Crystal  Symmetry  Case  Method  Remark  Result
X1-gadolinium oxyorthosilicate  -  substitutional neodymium on the gadolinium site (9-fold site), sublattice concentration 1/8  DFT-PBEsol  -  net μ_spin per cell 52 Bohr magnetons; maximum spin magnetic moment on a single atom 6.806 Bohr magnetons
PdSO4 (palladium(II) sulfate)  No. 15  substitutional phosphorus on the oxygen site (site 2 of 2), sublattice concentration 1/32  DFT (r2SCAN)  -  net μ_spin per cell 1 Bohr magnetons; maximum spin magnetic moment on a single atom 0.322 Bohr magnetons
NaAgTl2F6  No. 146  substitutional oxygen on the fluorine site (2-fold site), sublattice concentration 1/18  optB88-vdW  -  net μ_spin per cell 1 Bohr magnetons; maximum spin magnetic moment on a single atom 0.452 Bohr magnetons
P2S7  No. 2  substitutional antimony on the sulfur site (site 3 of 7), sublattice concentration 1/28  r2SCAN+D3(BJ)  -  net μ_spin per cell 1 Bohr magnetons; maximum spin magnetic moment on a single atom 0.303 Bohr magnetons
Mg2GaHg5Te8  I-42m  far pair  hybrid DFT (HSE06)  doubtful  net μ_spin per cell 0.000 Bohr magnetons; maximum spin magnetic moment on a single atom 0.000 Bohr magnetons
scheelite-type scandium vanadate  -  substitutional platinum on the vanadium site, sublattice concentration 1/4  PBEsol+SOC  doubtful  net μ_spin per cell 0.462 Bohr magnetons; maximum spin magnetic moment on a single atom 0.161 Bohr magnetons; maximum on-site orbital magnetic moment (absolute value) 0.096 Bohr magnetons
HfTaFe4  F-43m  Zn substituting for Fe, 1 in 16  DFT (r2SCAN)  doubtful  net μ_spin per cell 26.16 Bohr magnetons
ordered In0.2Al0.8As0.4Sb0.6  No. 160  substitutional sulfur on the arsenic site (site 1 of 2), dopant: S, 12.5%  DFT (r2SCAN)  doubtful: the moment doesn't fit the electron count, so bands are partly filled on this k-mesh  net μ_spin per cell 0.567 Bohr magnetons; maximum spin magnetic moment on a single atom 0.063 Bohr magnetons
Ga4N3P  No. 31  neutral missing gallium atom (site 3 of 3), periodic cell with 32 atoms  r2SCAN+rVV10  -  net μ_spin per cell 3 Bohr magnetons; maximum spin magnetic moment on a single atom 0.605 Bohr magnetons
InFeB2O6  No. 148  substitutional zinc on the indium site, sublattice concentration 1/4  hybrid DFT (HSE06)  not the ground state  net μ_spin per cell 19 Bohr magnetons; maximum spin magnetic moment on a single atom 4.233 Bohr magnetons
Cu2CdGeSe2Te2  No. 5  substitutional iron on the germanium site, sublattice concentration 1/4  DFT-PBEsol  doubtful: the moment doesn't fit the electron count, so bands are partly filled on this k-mesh  net μ_spin per cell 3.834 Bohr magnetons; maximum spin magnetic moment on a single atom 3.037 Bohr magnetons
AgVF6  No. 148  neutral missing fluorine atom, periodic cell with 32 atoms  DFT-PBEsol  -  net μ_spin per cell 1 Bohr magnetons; maximum spin magnetic moment on a single atom 0.517 Bohr magnetons
Al8N7P  No. 8  neutral missing nitrogen atom (site 6 of 7), periodic cell with 32 atoms  DFT (r2SCAN)  -  net μ_spin per cell 1 Bohr magnetons; maximum spin magnetic moment on a single atom 0.062 Bohr magnetons
Hf2TiVO8  No. 47  neutral missing oxygen atom (next to 1 Hf and 2 Ti), periodic cell with 36 atoms  DFT (r2SCAN)  -  net μ_spin per cell 5 Bohr magnetons; maximum spin magnetic moment on a single atom 1.318 Bohr magnetons
Ag2CO3  P21/m  Ni substituting for C, 1 in 6  DFT-PBEsol  doubtful: the moment doesn't fit the electron count, so bands are partly filled on this k-mesh  net μ_spin per cell 3.378 Bohr magnetons; maximum spin magnetic moment on a single atom 1.680 Bohr magnetons
Mg2SiO4 (magnesium orthosilicate)  No. 227  substitutional indium on the magnesium site, sublattice concentration 1/16  DFT (r2SCAN)  -  net μ_spin per cell 1 Bohr magnetons; maximum spin magnetic moment on a single atom 0.225 Bohr magnetons
ZrMo2VS8  Imm2  Sc substituting for Mo, 1 in 4  HSE06+D3(BJ)  -  net μ_spin per cell 4.952 Bohr magnetons; maximum spin magnetic moment on a single atom 1.103 Bohr magnetons
ordered Cd0.75Hg0.25S0.75Se0.25  No. 8  substitutional copper on the mercury site, sublattice concentration 1/4  r2SCAN+D4  doubtful: the moment doesn't fit the electron count, so bands are partly filled on this k-mesh  net μ_spin per cell 0.850 Bohr magnetons; maximum spin magnetic moment on a single atom 0.317 Bohr magnetons
NpAsS  No. 129  neutral antisite sulfur on the arsenic sublattice, periodic cell with 24 atoms  DFT (r2SCAN)  doubtful  net μ_spin per cell 28.92 Bohr magnetons
CuSiO3 (copper metasilicate)  No. 51  substitutional selenium on the copper site, sublattice concentration 1/8  rVV10  not the ground state  net μ_spin per cell 7 Bohr magnetons; maximum spin magnetic moment on a single atom 0.673 Bohr magnetons
Mo3S3Se2Te  P3m1  neutral Mo vacancy (next to 6 S), 36-atom cell  rVV10  doubtful: the moment doesn't fit the electron count, so bands are partly filled on this k-mesh  net μ_spin per cell 1.731 Bohr magnetons; maximum spin magnetic moment on a single atom 0.269 Bohr magnetons
SC16 GaAs  Pa-3  Ge substituting for Ga, 6.25% Ge  DFT-PBEsol  doubtful: the k-mesh, or the interpolation on it, may be too coarse  net μ_spin per cell 0.402 Bohr magnetons; maximum spin magnetic moment on a single atom 0.031 Bohr magnetons
Ca3SiO  Imma  Cr substituting for Ca (10-fold site), 16.7% Cr  DFT (r2SCAN)  -  net μ_spin per cell 4.016 Bohr magnetons; maximum spin magnetic moment on a single atom 3.354 Bohr magnetons
tialite (aluminium titanate)  -  substitutional ruthenium on the titanium site, dopant: Ru, 25%  DFT (LDA)  -  net μ_spin per cell 2 Bohr magnetons; maximum spin magnetic moment on a single atom 1.317 Bohr magnetons